{"formula": "orthorhombic Hf1 O2", "sg": "Pca21", "case": "magnesium-on-hafnium substitution paired with a lanthanum-on-hafnium substitution, charge 0, spin 1/2, about C1 symmetry, nucleus: O with 2 Hf at 2.11 to 2.17 Å and 1 Mg at 2.46 Å, with the most spin", "xc": "hybrid DFT (HSE06)", "remark": "the electron may be partly the host's own", "principal ¹⁷O hyperfine value (smallest in size) [MHz]": 74.5, "principal ¹⁷O hyperfine value (middle in size) [MHz]": 76.1, "principal ¹⁷O hyperfine value (largest in size) [MHz]": -286, "core-polarization part of the isotropic ¹⁷O hyperfine coupling [MHz]": 103}
{"formula": "zircon (ZrSiO4)", "case": "hydrogen interstitial defect paired with a phosphorus-on-silicon substitution, charge -1, spin 1/2, about C1 symmetry, nucleus: O with 1 Si at 1.61 Å and 2 Zr at 2.19 to 2.23 Å, 2.23 Å from the atom with the most spin", "xc": "hybrid DFT (HSE06)", "remark": "this charge is never the stable one", "principal ¹⁷O hyperfine value (smallest in size) [MHz]": 2.75, "principal ¹⁷O hyperfine value (middle in size) [MHz]": 7.61, "principal ¹⁷O hyperfine value (largest in size) [MHz]": 8.04, "core-polarization part of the isotropic ¹⁷O hyperfine coupling [MHz]": 0.51}
{"formula": "rutile GeO2", "sg": "P42/mnm", "case": "copper-on-germanium substitution, charge -2, spin 1/2, about C2h symmetry, nucleus: O with 2 Ge at 1.82 to 1.83 Å and 1 Cu at 1.95 Å, 1.95 Å from the atom with the most spin, mean of 2 alike", "xc": "hybrid DFT (HSE06)", "principal ¹⁷O hyperfine value (smallest in size) [MHz]": -44.1, "principal ¹⁷O hyperfine value (middle in size) [MHz]": -44.4, "principal ¹⁷O hyperfine value (largest in size) [MHz]": -75.9, "core-polarization part of the isotropic ¹⁷O hyperfine coupling [MHz]": 7.37}
{"formula": "ordered Hf0.5Zr0.5O2", "sg": "Pc", "case": "sulfur-on-oxygen substitution, polar orthorhombic phase, Hf and Zr in alternate (001) planes, charge +1, spin 1/2, on the O site with 2 Hf and 1 Zr at a mean 2.11 Å, about C1 symmetry, nucleus: O with 2 Hf at 2.07 to 2.20 Å and 1 Zr at 2.17 Å, 2.6 Å from the atom with the most spin", "xc": "hybrid DFT (HSE06)", "remark": "this charge is never the stable one", "principal ¹⁷O hyperfine value (smallest in size) [MHz]": -7.07, "principal ¹⁷O hyperfine value (middle in size) [MHz]": -7.39, "principal ¹⁷O hyperfine value (largest in size) [MHz]": -56.1, "core-polarization part of the isotropic ¹⁷O hyperfine coupling [MHz]": 13.8}